Calculations on an ordered monolayer of the phosphonic acid C8H19O3P (R-PO(OH)2 → RPO3H* + ½ H2, R = octyl) on bare Ru(10-10) (4.36 molecules per nm², 1 per cell) with r²SCAN+rVV10 on rev-vdW-DF2 geometries (remark: this kind of calculation missed its lab check; such changes were mostly too negative) yield a change in work function after coating (Δφ) of -1.49 eV. With r²SCAN ΔSCF, we obtain for an As_Si-F_C pair in 4H-silicon carbide (4H polytype, charge +2, on the C site with 4 Si at 1.89 Å and the Si site with 4 C at 1.89 to 1.90 Å, atom: As with 3 C at 1.95 to 1.98 Å, part of the defect) (remark: such values missed their lab check) a ΔEB(As 3d) relative to As_Si (q = +1) of -1.16 eV, an As 3d BE shift due to initial-state effects, relative to the As-on-Si defect at q = +1 of -1.14 eV and a core-hole screening contribution to the As 3d binding-energy shift with respect to substitutional As_Si with charge +1 of -0.02 eV. With rev-vdW-DF2, we obtain for CO2 adsorbed on Ir(111) precovered with 3.9 CO per nm² (1.03 nm² cell) an O–C bond length in the adsorbate of 1.17 angstrom. Calculations on a C atom (in C7H5O2Ru; bonded to H, 2 C and Ru; one of 5 alike) of the adsorbed product of the step O-H* + RuCpEt(CO)2 → O-Ru(C5H5)(CO)2* + C2H6 on α-cristobalite SiO2(101) surface with 4.9 single silanol groups per nm² (at a coverage of 0.61/nm²) with r²SCAN ΔSCF on r²SCAN+rVV10 geometries (remark: not checked against measurements; the product may have lower forms) yield a core-level C 1s binding-energy shift (relative to C bonded to H, 2 C and Ru in gaseous RuCpEt(CO)2) of 0.62 eV. With LC-ωPBE-D3(BJ)/SMD//B3LYP-D4 with no outer waters, we obtain for the aqueous conversion of [Mn(SO4)(H2O)5]⁺ (octahedral, quintet, ligand bound by 1 sulfuryl O) to [Mn(SO4)(H2O)4]⁺ (octahedral, quintet, ligand bound by 2 sulfuryl O) (balanced by liquid water; ligand, in any protonation state: sulfate) (remark: not checked against measurements) a standard ΔG at 25 °C of -6.5 kJ/mol. With PBEsol ΔSCF on r²SCAN geometries, we obtain for a Si_Hf-Li_i pair in baddeleyite-type hafnium oxide (charge +1, atom: O with 1 Si at 1.80 Å, 1 Li at 1.99 Å and 2 Hf at 2.30 to 2.34 Å, 1.8 Å from the defect) (remark: such values missed their lab check) an O 1s core-level shift relative to the same site in the perfect crystal of 0.50 eV and a ΔEB(O 1s) relative to the perfect-crystal O site average of 0.26 eV. With RPBE on rescaled r²SCAN geometries, we obtain for a freestanding 1.94 nm thick membrane with (001) surface orientation, made of zirconium trialuminide (No. 139) (D0_23 structure, 13-layer slab, both surfaces Al-terminated, cut plane 2.14 Å above the next mixed Al/Zr layer) (remark: this method missed its lab check on elements' work functions) a work function Φ of 4.12 eV. With PBEsol ΔSCF on r²SCAN+rVV10 geometries, we obtain for a surface Al atom (bonded to 6 Al, and to Cl of the adsorbate; 0.3 Å above the adsorbate-free surface's top heavy atom) beside the adsorbed product of the step TiCl4 → TiCl3* + Cl* on Al(111) (clean surface) (at a coverage of 0.91/nm²) (remark: its lab check passed, but had no case like this; the product may have lower forms) an Al 2p3/2 BE (vs. EF, one-point calibration to experiment) of 73.06 eV and an Al 2p3/2 binding energy shift relative to the substrate peak of 0.42 eV. Calculations on a Ga vacancy near the interface between Al2O3 and In0.5Ga0.5As(110) (9.1 Å from interface 2 on the In0.5Ga0.5As side, lower In0.5Ga0.5As (110) abutting Al2O3, 4×As coordination) with HISS (remark: one site in one model; the defect moves or rebonds away from this site; the same calculation in HSE06 missed its lab check) yield a trap energy ET − EV for the +1/-3 transition, with respect to the In0.5Ga0.5As valence band of 0.67 eV. With r²SCAN+rVV10//rev-vdW-DF2, we obtain for SiH3N(CH3)2 adsorbed on Si-terminated tetragonal WSi2(112) precovered with 6.4 Br per nm² (1.24 nm² cell) (remark: the same calculation in rev-vdW-DF2 missed its lab check on clean surfaces; the surface itself rearranges; the layer has a lower arrangement that the search missed) a binding energy to the surface (negative if bound) of -0.47 eV. With r²SCAN+rVV10//rev-vdW-DF2, we obtain for Al(CH3CH(CH2)CH3)(Cp)* → Al(Cp)* + CH3CH(CH2)CH3* on Al/Ru-terminated RuAl(110) (remark: this method puts whole depositions too far uphill; an adsorbate's ring lies on the surface, and has nearly left its metal; the slab's lower magnetic state isn't used) a surface reaction energy ΔE, each adsorbate in its own cell of 0.00 eV. Calculations on an O atom (bonded to 3 In and 1 Zn at 2.07 to 2.48 Å) in amorphous 4:1:1 indium-gallium-zinc oxide (pristine, quenched model 6) with LAK on r²SCAN geometries (remark: such values missed their lab check; a learned potential made the glass) yield a NQCC C_Q for ¹⁷O of -3.09 MHz.